Simulation summary

Compound & Theory & Remark & Theoretical band gap excluding tail states [eV] \\
\hline
Te70Si18As12 glass & HSE06 & a learned potential made the glass & 1.516 \\
Te38.4Se24.6Sb19Si18 glass & HSE06 & a learned potential made the glass & 1.869 \\
Ge36Se25.3Te20.7Sb18 glass & r²SCAN+D3 & a learned potential made the glass & 1.119 \\
As49Se43Ge8 glass & HSE06 & a learned potential made the glass & 2.068 \\
Ge32Te31Si20S12Sb5 glass & HSE06 & a learned potential made the glass & 1.564 \\
S50.4Se19.6As19Ge11 glass & r²SCAN+D3 & a learned potential made the glass & 2.142 \\
amorphous Ge18Si16Te46.9Se19.1 & HSE06 & a learned potential made the glass & 1.515 \\
amorphous Ge20Sb11Te35.9Se33.1 & HSE06 & a learned potential made the glass & 1.656 \\
Se75Ge13Si12 glass & r²SCAN+D3 & a learned potential made the glass & 1.845 \\
Se34.8Te32.2Ge19As14 glass & HSE06 & a learned potential made the glass & 1.683 \\
Se56Ge22Ga13Si9 glass & HSE06 & a learned potential made the glass & 2.315 \\
amorphous Si14Ge9Se77 & HSE06 & a learned potential made the glass & 2.595 \\